Crystal	Symmetry	Case	Method	Maximum host-atom displacement Δr_max [Å]
NbMoSe3Te	P3m1	neutral Nb interstitial, 24-atom cell	r²SCAN+rVV10	0.043
CdInAlO₄	Imma, no. 74	neutral point defect Alᵢ, calculated in a cell of 28 atoms	PBEsol	1.578
gamma-HMnO2	P21/c	neutral O vacancy (4-fold site), 32-atom cell	r²SCAN	0.478
fcc Ir	Fm-3m	neutral C interstitial, 27-atom cell	PBEsol	0.108
Ge2SiN4	Pm	neutral Ge interstitial, 28-atom cell	PBEsol	2.042
ordered ZnSe₀.₅Te₀.₅	P3m1, no. 156	neutral point defect Seᵢ, calculated in a cell of 36 atoms	PBE	1.230
SnSi₅Ge₆	Pmm2, no. 25	neutral point defect Siᵢ, calculated in a cell of 24 atoms	PBEsol	0.222
ordered Ge₀.₂₅Si₀.₇₅	Pmn2₁, no. 31	neutral point defect Siᵢ, biaxially strained by +1.5% in the (001) plane, cell of 32 atoms	PBEsol	0.213
LaYTa₂O₈	P2, no. 3	neutral point defect Oᵢ, calculated in a cell of 24 atoms	PBEsol	1.006
Sn₄GeSi₇	Pm, no. 6	neutral point defect Hᵢ, calculated in a cell of 24 atoms	PBEsol	0.540
AlSb	Cmc2₁, no. 36	neutral point defect Alᵢ, biaxially strained by -1% in the (101̄0) plane, cell of 32 atoms	PBE	0.080
Al₆N₅P	P3m1, no. 156	neutral point defect Hᵢ, calculated in a cell of 36 atoms	PBEsol	0.560
Ru	Fm3̄m, no. 225	neutral point defect Ruᵢ, calculated in a cell of 36 atoms	r²SCAN	1.083
MoB₄	Immm, no. 71	neutral point defect Fᵢ, calculated in a cell of 25 atoms	PBE	0.802
gamma-MoC	-	neutral point defect Nᵢ, calculated in a cell of 36 atoms	r²SCAN	0.610
Sn2S3Se	P3m1	neutral S interstitial, 36-atom cell	PBE+D3(BJ)	1.123
rock-salt HfN	Fm3̄m, no. 225	neutral point defect Cᵢ, calculated in a cell of 32 atoms	r²SCAN	1.389
Sn₂GeSeTe₂	P3m1, no. 156	neutral point defect Oᵢ, calculated in a cell of 24 atoms	r²SCAN	1.014
ordered Hf₀.₂₅Zr₀.₇₅O₂	Pmm2, no. 25	neutral point defect V_O (site 2 of 6), calculated in a cell of 24 atoms	PBE	0.107
ordered Ga₀.₂₅Al₀.₇₅N	P3m1, no. 156	neutral point defect Gaᵢ, calculated in a cell of 32 atoms	PBEsol	0.822
Zr₂Al	I4/mcm, no. 140	neutral point defect Nᵢ, calculated in a cell of 24 atoms	PBE	0.113
LaYNb2O8	C2	neutral Nb interstitial, 24-atom cell	PBE	0.276
TaMoS₂Se₂	P6̄m2, no. 187	neutral point defect Cuᵢ, calculated in a cell of 24 atoms	PBE+D3(BJ)	0.239
SnGeSi₁₀	Cm, no. 8	neutral point defect Geᵢ, calculated in a cell of 36 atoms	r²SCAN	0.147
MgHfO3	R3c	neutral O interstitial, 40-atom cell	PBEsol	0.631
Pd₃Zn	P6₃/mmc, no. 194	neutral point defect Hᵢ, calculated in a cell of 24 atoms	PBE	0.026
WC-type NbN	-	neutral point defect Oᵢ, calculated in a cell of 36 atoms	r²SCAN	0.147
PbGeSi₁₄	P4̄2m, no. 111	neutral point defect Liᵢ, calculated in a cell of 32 atoms	PBEsol	0.081
ordered W₀.₅Mo₀.₅S₂	P3̄m1, no. 164	neutral point defect Wᵢ, calculated in a cell of 36 atoms	rVV10	0.325
wurtzite InP	P6₃mc, no. 186	neutral point defect Oᵢ, calculated in a cell of 36 atoms	PBE	0.575
BaAl₂	Fd3̄m, no. 227	neutral point defect Cᵢ, calculated in a cell of 24 atoms	r²SCAN	0.286
chalcopyrite AgAlSe2	I-42d	neutral Se interstitial, 32-atom cell	PBEsol	1.467